Computed values

DFT (r2SCAN) run on rhombohedral Mg3Ni2 [R-3, #148] finished: DOS at EF = 0.50 per eV per atom